{"formula": "amorphous In-Ga-Zn oxide (In:Ga:Zn = 2:1:3)", "case": "Zn atom (bonded to 4 O; 3.54 Å from the defect) at an O vacancy (charge +2; the missing O was bonded to 1 Ga and 3 Zn; nearest metals Zn at 2.3 Å, Zn at 2.4 Å, Zn at 2.6 Å, Ga at 3.0 Å and Zn at 3.4 Å)", "xc": "DFT-r2SCAN", "remark": "not checked against measurements; a learned potential made the glass; without the cell's charged background, about 0.2 eV higher per unit of positive charge; with the core hole its sign may differ", "Zn 1s binding energy shift in the initial-state approximation, relative to the Zn mean in the pristine film [eV]": 0.10, "Zn 1s BE shift (initial state only, same atom, defective minus pristine) [eV]": -0.16}
{"formula": "monoclinic zirconia", "sg": "P21/c", "case": "defect pair of Zr-site Ti and O-site F (Ti_Zr–F_O), charge -1, spin 1, on the O site with 3 Zr at a mean 2.09 Å, about C1 symmetry, nucleus: Zr with 7 O at 2.09 to 2.27 Å, 3.28 Å from the atom with the most spin", "xc": "DD-PBE0 on HSE06 geometries", "remark": "hardly checked against measurements for such a metal; the isotropic part lacks core polarization", "⁹¹Zr dipolar hyperfine term T (A∥ = a_iso + 2T) [MHz]": -0.64}
{"formula": "GaN (gallium nitride)", "case": "defect pair of Ga-site B and Ga-site Al (B_Ga–Al_Ga), charge +1, spin 1/2, about Cs symmetry, nucleus: N with 1 Al at 1.89 Å and 3 Ga at 1.95 to 1.96 Å, 2.89 Å from the atom with the most spin", "xc": "DFT-HSE06", "atomic p spin population ρp (PAW sphere) [electrons]": 0.030}
{"formula": "unsupported (100) nanosheet comprising 6 cationic layers of antipolar Pbca-Hf0.5Zr0.5O2", "case": "indexed using lattice parameters 10.0, 5.2 and 5.1 Å, alternating planes of hafnium and zirconium, uptake of 2 NH3 per 27 Å² cell on each face", "xc": "r²SCAN+rVV10", "remark": "not checked against measurements; the bare film is only metastable; sensitive to the arrangement of H", "ΔIP vs. bare film (bulk VBM reference, mean of both surfaces) [eV]": -3.21}
{"formula": "3C-silicon carbide", "sg": "F-43m", "case": "C-site Sn (Sn_C), defect conc. 1E20/cm3, q = +3, 3 unpaired e⁻, excl. free-carrier scattering", "xc": "r²SCAN + T-matrix and Boltzmann transport", "remark": "this method missed its lab check on dopants that give free carriers; leaves out scattering by the defect's spin or reorientation", "average phonon-defect relaxation rate 1/τ at 2 THz, mass mismatch only [ns⁻¹]": 1.2, "average phonon-defect relaxation rate 1/τ at 3 THz, mass mismatch only [ns⁻¹]": 10, "average phonon-defect relaxation rate 1/τ at 4 THz, mass mismatch only [ns⁻¹]": 79, "average phonon-defect relaxation rate 1/τ at 6 THz, mass mismatch only [ns⁻¹]": 300, "average phonon-defect relaxation rate 1/τ at 8 THz, mass mismatch only [ns⁻¹]": 83, "average phonon-defect relaxation rate 1/τ at 12 THz, mass mismatch only [ns⁻¹]": 73}
{"formula": "layer of atomic F on the Mo/Si-terminated tetragonal MoSi2(110) surface", "case": "θ_F = 5.6 atoms/nm²", "xc": "BEEF-vdW on rescaled rev-vdW-DF2 geometries", "remark": "the same calculation in rev-vdW-DF2 missed its lab check on pure metals", "reaction energy per F atom for HF(g) → F* + ½ H2(g), negative if exothermic [eV]": -0.97}
{"formula": "reaction RhCp(CO)2* + O* → RhCp(CO)* + CO2* on Rh(211) precovered with 7.9 O per nm²", "case": "slab area 1.78 × 10⁻¹⁴ cm² per cell", "xc": "harmonic transition-state theory on RPBE//rev-vdW-DF2", "remark": "the layer rearranges into a higher form than its reference, and a lower one may exist; an adsorbate's ring lies on the surface, and has nearly left its metal; the barrier may be too low, as DFT didn't follow the whole path; may be too fast, as any rise to the separated fragments isn't counted", "log10 of the forward rate constant in s⁻¹ at 200 °C, per site at unit coverages": -1.0, "log10 of the forward rate constant in s⁻¹ at 300 °C, per site at unit coverages": 1.5, "log10 of the forward rate constant in s⁻¹ at 400 °C, per site at unit coverages": 3.3}
{"formula": "Ti2AlC", "sg": "P63/mmc", "case": "F interstitial defect (F_i), energetically preferred site, F with 3 Al and 2 Ti neighbors", "xc": "DFT-r2SCAN", "remark": "rough, from a coarse k-mesh", "V_rel [Å^3]": 0.9}
{"formula": "clean Ni(111)", "case": "ordered monolayer of the thiol C12H10S (R-SH → RS* + ½ H2, R = biphenyl-4-yl), 4.81 molecules/nm², 2 per cell", "xc": "optB88-vdW on rev-vdW-DF2 geometries", "remark": "not checked against measurements; uncertain by about 0.2 μB", "change in the ferromagnetic slab's spin magnetic moment on monolayer formation [μB per molecule]": -0.4}
{"formula": "clean β-Si3N4(10-10) slab", "case": "C atom (in C3H9Si; bonded to 3 H and Si; C-Si 1.88 Å) of reacted SiMe3Cl (split into C3H9Si (on N) and Cl (on Si)), at a coverage of 0.76/nm²", "xc": "PBEsol ΔSCF on r²SCAN+rVV10 geometries", "remark": "not checked against measurements; other products may be lower", "C 1s binding energy minus that of C bonded to 3 H and one Si in Si(CH3)3Cl gas [eV]": -0.61}
{"formula": "amorphous multicomponent oxide with In, Ga and Zn cations in a mole ratio of 2:1:2", "case": "O atom (bonded to 3 In and 1 Zn; 2.71 Å from the defect) at two interstitial H from a split H2 (charge 0; as one H on metal and a hydroxyl; the metals nearest to either H are In at 1.9 Å, Zn at 2.4 Å, Zn at 2.4 Å, Zn at 2.5 Å and Zn at 2.5 Å)", "xc": "DFT-r2SCAN", "remark": "such values missed their lab check; a learned potential made the glass", "oxygen-17 quadrupolar coupling C_Q [MHz]": 2.98, "EFG asymmetry parameter η": 0.58}
{"formula": "antipolar orthorhombic (Pbca) HfO2 doped with 6.25 cat.% La, charge-compensated by oxygen vacancies on 1.56% of the O sites", "case": "coherent with the (111) plane of the polar phase at -2% biaxial strain, in its own most stable orientation, one SQS supercell (Hf30La2O63)", "xc": "r²SCAN+rVV10", "remark": "not checked against measurements", "short lattice constant of the pseudocubic cell [angstrom]": 4.981, "bpc (apc ≤ bpc ≤ cpc) [angstrom]": 5.050, "length of the longest pseudocubic cell edge [angstrom]": 5.216}
{"formula": "the gas-phase ligand exchange IrCl(CO)3 + Al(N(CH3)2)3 → Ir(N(CH3)2)(CO)3 + Al(N(CH3)2)2Cl", "xc": "ωB97X-D3(BJ)", "reaction entropy ΔSr (298 K, 1 bar) [J/(mol K)]": 9.9, "ΔZPVE from reactants to products [kJ/mol]": 2.1}
{"formula": "α-cristobalite SiO2(101) with 4.9 single silanols per nm²", "case": "band of the Si-O stretch of OH bonded to Si (mixed with the motion of the slab's own bonds; 3 modes per cell) at the reacting site after the step Mo(CO)6 → Mo(CO)5* + CO, 1.6 nm² cell", "xc": "r²SCAN+rVV10", "remark": "the product may have lower forms", "mean internuclear distance r of the bonds taking part in the stretch [angstrom]": 1.622, "Cartesian interatomic force constant along the bond [eV/Å²]": 27.8, "fraction of the band's vibrational character from the assigned motion [%]": 73}
{"formula": "AlN (aluminum nitride)", "case": "defect pair of a H interstitial defect and Al-site Mg (H_i–Mg_Al), total magnetization (μB): 1 for q = +1, 0 for q = 0", "xc": "DFT-HSE06", "remark": "from an extrapolated curve; such values missed their lab check", "relaxation energy in charge state +1, from the equilibrium geometry of charge state 0 [eV]": 0.53, "Huang–Rhys factor on the q = +1 potential energy surface, starting from the q = 0 structure": 8.5}
{"formula": "reaction Cu(hfac)2(g) + 16/3 NH3(g) → Cu(s) + 3 C2H2(g) + 4 CO(g) + 8/3 N2(g) + 12 HF(g)", "case": "hfac: hexafluoroacetylacetonate", "xc": "ωB97M(2) with measured sublimation enthalpies", "remark": "the same calculation in ωB97M-V missed its lab check", "reaction enthalpy at 298 K [eV]": 4.15}
{"formula": "an N vacancy with added S near the interface of Al2O3 on GaN(0001)", "case": "1.5 Å into the GaN from interface 1, the Ga face, (0001), of GaN against Al2O3", "xc": "DFT-r2SCAN", "remark": "one site in one model; shallow levels aren't counted", "stable charge from the valence band maximum to the conduction band minimum of GaN [e]": 1}
{"formula": "the reaction PH* → H* + P* on Al/Cu-terminated θ-CuAl2(101)", "xc": "optB88-vdW//rev-vdW-DF2", "remark": "not checked against measurements", "ΔE of reaction with adsorbates at infinite separation [eV]": -0.23}
{"formula": "a-In-Sn-O (In:Sn = 5:1) containing an H_i defect", "case": "sample #2 (155 atoms), Fermi level at the CBM, relative to ½H2", "xc": "DFT-r2SCAN", "remark": "a learned potential made the glass; not checked against measurements", "defect formation energy at the lowest-energy site (q = -1, only the hydride counted for q = -1) [eV]": 1.13}
{"formula": "(Mg, Hf)-codoped wurtzite AlN (25% and 25% of cation sites, respectively) with consecutive basal planes filled in turn by the dopants", "case": "stress: 0, cell: Al24Mg12Hf12N48, polarization switching: homogeneous, path: via layered hexagonal", "xc": "DFT (LDA)", "remark": "not checked against measurements", "polarization switching barrier [meV per formula unit]": 35.7, "energy of the switched state relative to the initial state, with the dopant sites unchanged [meV per formula unit]": 0.0, "½ΔP on switching, c-axis component [μC cm⁻²]": 119.7}
{"formula": "Ga-Zn-O in the amorphous phase (Ga:Zn at. ratio 1:2)", "case": "O atom (bonded to 2 Ga and 2 Zn; 2.92 Å from the defect) at an O vacancy holding one H (charge +1; as H on metal; the missing O was bonded to 1 Ga and 2 Zn; nearest metals Ga at 1.7 Å, Zn at 1.9 Å, Zn at 3.3 Å, Zn at 3.3 Å and Ga at 3.3 Å)", "xc": "LAK on r²SCAN geometries", "remark": "such values missed their lab check; a learned potential made the glass", "oxygen-17 quadrupolar coupling C_Q [MHz]": -4.88}
{"formula": "splitting of surface-bound HI into hydrogen and iodine adatoms on the (110) face of molybdenum already carrying 2.9 (CH3)3CN per square nanometer", "case": "slab area 1.75 × 10⁻¹⁴ cm² per cell", "xc": "harmonic transition-state theory on r²SCAN+rVV10//rev-vdW-DF2", "remark": "the same calculation in rev-vdW-DF2 missed its lab check on clean surfaces' barriers; the saddle is mainly another motion than the bond's breaking", "log10(kf/s⁻¹) at 200 °C": 11.2, "log10(kf/s⁻¹) at 300 °C": 11.4, "log10(kf/s⁻¹) at 400 °C": 11.6, "lg(k_rev/s⁻¹) at 300 °C, site-normalised, unit coverages": -12.8}
{"formula": "gaseous Hf(NMe2)3(OSiH3)", "case": "name: tris(dimethylamido)(siloxo)hafnium", "xc": "r²SCAN-D4//ωB97X-D3(BJ)", "remark": "not checked against measurements", "vertical ionization energy [eV]": 7.23, "first adiabatic ionization energy [eV]": 6.81}
{"formula": "reaction CoCp2* + H* → Co(Cp)* + CpH* on Co(0001)", "xc": "rev-vdW-DF2", "remark": "this method missed its lab check; the path may rise further; a lower path, on which other bonds change too, may exist; an H atom lies under the surface at this top, so a lower path may exist; only an estimate, as no saddle converged", "energy barrier measured from the isolated adsorbed reactants [eV]": 1.38}
{"formula": "gaseous GeHF2", "case": "name: difluorogermyl radical", "xc": "binary-encounter-Bethe (BEB) theory on G0W0 levels//ωB97X-D3(BJ)", "remark": "not checked against measurements", "electron energy E_max at peak ionization cross section [eV]": 94}
{"formula": "Ta(NMe2)5 adsorbed on Ge(100)-(2×1), with one H on each dimer atom", "case": "intact molecule, surface coverage 0.78 nm^-2", "xc": "HSE06-D3//r²SCAN+rVV10", "remark": "not checked against measurements; at best metastable, as a reacted form is lower in r2SCAN+rVV10", "E_ads (negative for stable adsorption) [eV]": -1.02}
{"formula": "gas-phase DEA to Zr(allyl)Cl3 giving ZrCl3⁻ + allyl", "xc": "CCSD(T)//ωB97X-D3(BJ)", "remark": "not checked against measurements; a ground state's spin is unsure", "Eth (thermochemical, 0 K) [eV]": 1.33}
{"formula": "polar orthorhombic (Pca21) ZrO2 with Er on 6.25% of the cation sites and compensating vacancies on 1.56% of the O sites", "case": "clamped to the polar phase's (111) plane at 0% biaxial strain, in its own lowest orientation, one quasi-random Zr30Er2O63 cell", "xc": "r²SCAN+rVV10", "ECN(Er)": 6.4, "average bond length of Er [angstrom]": 2.251, "ECN(Zr)": 6.6, "average bond length of Zr [angstrom]": 2.144, "ECN(O)": 3.4, "average bond length of O [angstrom]": 2.147}
{"formula": "the reaction Ru(tmm)(CO)3* → Ru(CH2C(CH)CH2)(CO)3* + H* on Al-terminated RuAl(100) precovered with 6.2 CH3 per nm²", "case": "1.61 nm² cell, tmm: trimethylenemethane", "xc": "RPBE//rev-vdW-DF2", "remark": "the barrier may be too high, as the path starts above the reactants' lowest state; the barrier may be too low, as DFT didn't follow the whole path", "TS energy vs. gas-phase reactant [eV]": 3.12, "transition-state energy relative to that on the clean surface, both referenced to the gas phase [eV]": 1.92}
{"formula": "amorphous As2Se3", "case": "reaction Se-Se + HF → Se-F + H-Se of one molecule with one Se-Se bond, at one 2.37 Å bond picked as typical, with the attacked Se bonded to 1 Se and 1 As, and the leaving Se to 1 Se and 1 As at an angle of 90° to the bond", "xc": "transition-state theory on r²SCAN+rVV10", "remark": "not checked against measurements; a learned potential made the glass; other bonds change too; no tunnelling or back reaction", "lg A at 25 °C (prefactor A in s⁻¹, incl. ZPVE contribution)": 13.7, "log10 of the rate constant in s⁻¹ from the pre-reaction complex at 400 °C": -1.9, "log10 of the number of reactions per bond per second at 400 °C when equilibrated with the gas at 1 bar": -6.3, "lg A at 400 °C (prefactor A in s⁻¹, incl. ZPVE contribution)": 12.7, "log10 of the rate constant in s⁻¹ from the pre-reaction complex at 900 °C": 4.0, "log10 of the number of reactions per bond per second at 900 °C when equilibrated with the gas at 1 bar": -1.1}
{"formula": "Mn_5 on ML 1T-HfS2", "case": "without surface reaction", "xc": "DFT-PBEsol", "remark": "the same calculation in r2SCAN+rVV10 missed its lab check; the flat form isn't level", "energy of the heaped or upright form relative to the flat-lying form [eV]": -0.11}
{"formula": "TiC", "sg": "Fm-3m", "case": "Ge migration by the vacancy mechanism, on C's site, paired with a vacancy of C, rich limits set by the pure elements or spontaneous vacancies, ignoring other compounds", "xc": "RPBE on r²SCAN geometries", "remark": "the same calculation in r2SCAN missed its lab check; diffusion in real samples may be far faster", "Ea for diffusion, equilibrium cv, Ti-rich [eV]": 2.24, "Ea for diffusion, equilibrium cv, C-rich [eV]": 2.74}